We ran r²SCAN+U on BiNiB₃O₇ in Aem2 and found that its hole mass (along c) is 5.6 m_e, its hole mass (along a) is 6.4 m_e and its hole mass (along b) is 14 m_e. When NaRaScSi2O7 in P21/m is calculated with r2SCAN meta-GGA, the hole mass (along b) is 2.1 m_e, the hole mass (at 19° from a) is 2.6 m_e and the hole mass (at 19° from the normal to the ab plane) is 4.3 m_e. We ran r²SCAN+rVV10 on C₁₂H₈F₂OS in P1̄ and found that its hole mass (at 18° from [011]) is 2.9 m_e and its hole mass (at 14° from a) is 5.4 m_e. We ran r²SCAN+U on CoAs₂O₆ in P3̄1m and found that its hole mass (in the ab plane) is 6.5 m_e and its hole mass (along c) is 20 m_e. We ran r²SCAN+rVV10 on NaAg2Br3 in I4/mmm and found that its hole mass (in the ab plane) is 0.43 m_e. We ran r2SCAN meta-GGA on K5SbO5 in C2 and found that its hole mass (along c) is 1.8 m_e. We ran r²SCAN+rVV10 on C₁₁H₁₃N₃O₃ in P2₁ and found that its hole mass (along a) is 5.1 m_e and its hole mass (along b) is 37 m_e. When Ba₆Te₂Se₃S in C2/m is calculated with r²SCAN+rVV10, the hole mass (along b) is 0.42 m_e, the hole mass (along c) is 0.74 m_e and the hole mass (normal to the bc plane) is 2.8 m_e. When NiP2S6 in C2 is calculated with r²SCAN+rVV10, the hole mass (along b) is 0.92 m_e, the hole mass (at 8° from a) is 1.5 m_e and the hole mass (at 8° from the normal to the ab plane) is 6.8 m_e. When CsRh₅Se₈ in C2/m is calculated with r2SCAN meta-GGA, the hole mass (at 2° from [10−1]) is 0.51 m_e, the hole mass (along b) is 2.4 m_e and the hole mass (at 24° from the normal to the ab plane) is 4.6 m_e. We ran r²SCAN+rVV10 on C₁₂H₈Cl₆O₂ in P1̄ and found that its hole mass (at 2° from c) is 5.7 m_e and its hole mass (at 4° from the normal to the ac plane) is 48 m_e. When tetragonal SrTiO3 in I4/mcm is calculated with r2SCAN meta-GGA, the hole mass (in the ab plane) is 2.4 m_e and the hole mass (along c) is 1.2 m_e. When CaLuO(BO₃) in Pnma is calculated with r2SCAN meta-GGA, the hole mass (along c) is 3.6 m_e, the hole mass (along b) is 3.8 m_e and the hole mass (along a) is 4.4 m_e. We ran r²SCAN+rVV10 on Rb2NaRhBr6 in P-3m1 and found that its hole mass (in the ab plane) is 4.6 m_e and its hole mass (along c) is 5.6 m_e. When Fe₂ZrO₅ in Cmcm is calculated with r²SCAN+U, the hole mass (along b) is 3.4 m_e, the hole mass (along a) is 7.0 m_e and the hole mass (along c) is 13 m_e. When C₁₀H₁₀Br₄ in P2₁/c is calculated with r²SCAN+rVV10, the hole mass (along b) is 0.97 m_e and the hole mass (along a) is 4.5 m_e. We ran r2SCAN meta-GGA on CsHP2O6 in P-1 and found that its hole mass (at 5° from c) is 19 m_e. We ran r2SCAN meta-GGA on TlSrGaF₆ in P312 and found that its hole mass (in the ab plane) is 1.7 m_e and its hole mass (along c) is 1.4 m_e. We ran r2SCAN meta-GGA on α-gallium arsenate and found that its hole mass (in the ab plane) is 15 m_e and its hole mass (along c) is 9.7 m_e. When Gd₂CoZnAs₂O₂ in P4̄m2 is calculated with r2SCAN meta-GGA, the hole mass (in the ab plane) is 0.52 m_e. We ran r2SCAN meta-GGA on CsHgRhF₆ in P312 and found that its hole mass (in the ab plane) is 38 m_e. We ran r2SCAN meta-GGA on Li₂MgH₄ in Pbam and found that its hole mass (along a) is 0.67 m_e, its hole mass (along c) is 0.68 m_e and its hole mass (along b) is 1.8 m_e. We ran r²SCAN+rVV10 on C₇H₉NO₃ in P2₁2₁2₁ and found that its hole mass (along a) is 7.0 m_e and its hole mass (along b) is 27 m_e. We ran r²SCAN+rVV10 on C2H6O6Zn in P21/c and found that its hole mass (along c) is 1.1 m_e and its hole mass (along b) is 2.6 m_e.